Crystal & Symmetry & Method & Result & experiment \\
\hline
Ra1 Se7 Tl4 & Pmn2$_{1}$ & r2SCAN & calculated density 6.92 g cm⁻³; decomposition energy (negative if stable) 50 meV atom⁻¹; atomisation energy per atom 2.89 eV per atom & - \\
RbKPdP2 & Cmcm & r2SCAN+rVV10 & calculated density 3.55 g cm⁻³; decomposition energy (negative if stable) 27 meV atom⁻¹; atomisation energy per atom 3.27 eV per atom & - \\
ilmenite ZnSnO$_{3}$ & - & r2SCAN+rVV10 & calculated density 6.83 g cm⁻³; decomposition energy (negative if stable) 47 meV atom⁻¹; atomisation energy per atom 4.53 eV per atom & - \\
In3 Sb1 Te3 & Cm & r2SCAN+rVV10 & calculated density 5.60 g cm⁻³; decomposition energy (negative if stable) 29 meV atom⁻¹; atomisation energy per atom 2.95 eV per atom & - \\
B10 Ni1 Y2 & Pbam & r2SCAN & calculated density 4.51 g cm⁻³; decomposition energy (negative if stable) -25 meV atom⁻¹; atomisation energy per atom 6.31 eV per atom; total DOS at the Fermi energy 0.16 per eV per atom & - \\
Ca1 Ni3 O7 & R$\bar{3}$ & r2SCAN+U & calculated density 4.42 g cm⁻³; decomposition energy (negative if stable) 88 meV atom⁻¹ & - \\
Ge1 Li1 S2 & R$\bar{3}$m & r2SCAN+rVV10 & calculated density 3.56 g cm⁻³; decomposition energy (negative if stable) 128 meV atom⁻¹; atomisation energy per atom 3.68 eV per atom; total DOS at the Fermi energy 0.29 per eV per atom & - \\
Li10 P4 Zn1 & P$\bar{4}$3m & r2SCAN & calculated density 2.10 g cm⁻³; decomposition energy (negative if stable) 39 meV atom⁻¹; atomisation energy per atom 2.78 eV per atom & - \\
O5 Si1 W1 & Cc & r2SCAN+U & calculated density 5.26 g cm⁻³; decomposition energy (negative if stable) 34 meV atom⁻¹ & - \\
C6 F1 Sr1 & P$\bar{6}$m2 & r2SCAN & calculated density 3.44 g cm⁻³; decomposition energy (negative if stable) 21 meV atom⁻¹; atomisation energy per atom 6.85 eV per atom; total DOS at the Fermi energy 0.17 per eV per atom & - \\
Ge4O3Se5 & P2 & r2SCAN & calculated density 4.31 g cm⁻³; decomposition energy (negative if stable) 119 meV atom⁻¹; atomisation energy per atom 3.82 eV per atom & - \\
Cu1 S2 Y1 & P3m1 & r2SCAN & calculated density 4.44 g cm⁻³; decomposition energy (negative if stable) 5 meV atom⁻¹; atomisation energy per atom 5.08 eV per atom & - \\
ordered Zr$_{0.5}$Ti$_{0.5}$O$_{2}$ & I4$_{1}$/amd & r2SCAN+U & calculated density 4.56 g cm⁻³; decomposition energy (negative if stable) 108 meV atom⁻¹ & Zr0.5Ti0.5O2 (orthorhombic, Pbcn): density = 5.15 g/cm³ (theoretical density from unit cell) \\
As1 C1 F7 O1 & P2$_{1}$/c & rev-vdW-DF2 & calculated density 2.79 g cm⁻³; decomposition energy (negative if stable) 28 meV atom⁻¹ & - \\
O2 Pt1 & R$\bar{3}$m & r2SCAN+D4 & calculated density 10.47 g cm⁻³; decomposition energy (negative if stable) 68 meV atom⁻¹ & O2 Pt1 (phase not stated): density = 10200 kg/m³, or 10.2 g/cm³ (298 K) \\
Mg2 Mo3 O12 Sr1 & R$\bar{3}$c & r2SCAN & calculated density 3.39 g cm⁻³; decomposition energy (negative if stable) 32 meV atom⁻¹; atomisation energy per atom 5.68 eV per atom & - \\
BeTiN2 & Pna21 & r2SCAN & calculated density 3.64 g cm⁻³; decomposition energy (negative if stable) 91 meV atom⁻¹; atomisation energy per atom 5.92 eV per atom & - \\
In3 Ni1 Rh1 Ru1 Zr3 & P$\bar{6}$ & r2SCAN & calculated density 8.77 g cm⁻³; atomisation energy per atom 5.06 eV per atom; total DOS at the Fermi energy 0.758 per eV per atom & - \\
Ba5 N10 Ti2 W1 Zr2 & P4 & r2SCAN+rVV10 & calculated density 6.38 g cm⁻³; decomposition energy (negative if stable) 106 meV atom⁻¹; atomisation energy per atom 5.88 eV per atom; total DOS at the Fermi energy 0.38 per eV per atom & - \\
Ge2 Te3 & P6$_{3}$/mmc & rev-vdW-DF2 & calculated density 6.25 g cm⁻³; decomposition energy (negative if stable) 44 meV atom⁻¹; total DOS at the Fermi energy 0.45 per eV per atom & - \\
S2 Sb2 Te1 & Pnma & r2SCAN+D4 & calculated density 4.86 g cm⁻³; decomposition energy (negative if stable) 27 meV atom⁻¹ & - \\
B2 Co1 O6 Sc1 & R$\bar{3}$ & r2SCAN & calculated density 4.14 g cm⁻³; decomposition energy (negative if stable) 41 meV atom⁻¹; atomisation energy per atom 6.39 eV per atom & - \\
Ba2HgSbO6 & Fm-3m & r2SCAN & calculated density 7.72 g cm⁻³; decomposition energy (negative if stable) 74 meV atom⁻¹; atomisation energy per atom 4.30 eV per atom; total DOS at the Fermi energy 0.28 per eV per atom & - \\
Al3 Fe3 Mn2 & C2/m & r2SCAN & calculated density 5.81 g cm⁻³; decomposition energy (negative if stable) 55 meV atom⁻¹; atomisation energy per atom 4.11 eV per atom; total DOS at the Fermi energy 0.52 per eV per atom & - \\
Mg3 Ni1 O8 Si2 & R$\bar{3}$m & r2SCAN+U & calculated density 4.01 g cm⁻³; decomposition energy (negative if stable) 40 meV atom⁻¹ & - \\
L11 CoPt & - & r2SCAN & calculated density 15.75 g cm⁻³; decomposition energy (negative if stable) 88 meV atom⁻¹; atomisation energy per atom 5.25 eV per atom; total DOS at the Fermi energy 0.87 per eV per atom & CoPt (P4/mmm): density = 15.5 g/cm³ \\
Ba3 Bi6 Ca1 Mg5 & Cm & r2SCAN & calculated density 5.71 g cm⁻³; decomposition energy (negative if stable) 21 meV atom⁻¹; atomisation energy per atom 2.88 eV per atom & - \\
Ca3 Si4 Y1 & Pmm2 & r2SCAN & calculated density 2.89 g cm⁻³; decomposition energy (negative if stable) 24 meV atom⁻¹; atomisation energy per atom 4.29 eV per atom; total DOS at the Fermi energy 0.41 per eV per atom & - \\
Mg2InSbTe2 & R3m & r2SCAN+rVV10 & calculated density 4.66 g cm⁻³; decomposition energy (negative if stable) 93 meV atom⁻¹; atomisation energy per atom 3.01 eV per atom & - \\
anatase TiO2 & I41/amd & optB86b-vdW & calculated density 3.86 g cm⁻³ & density = 3.84 g/cm³ (anatase, specific gravity) \\
Co1 Mn1 P8 & P$\bar{1}$ & r2SCAN & calculated density 4.12 g cm⁻³; decomposition energy (negative if stable) 84 meV atom⁻¹; atomisation energy per atom 3.80 eV per atom; total DOS at the Fermi energy 0.10 per eV per atom & - \\
Au2 Li1 Sb1 & Pmmn & r2SCAN & calculated density 11.78 g cm⁻³; decomposition energy (negative if stable) 84 meV atom⁻¹; atomisation energy per atom 3.04 eV per atom; total DOS at the Fermi energy 0.20 per eV per atom & - \\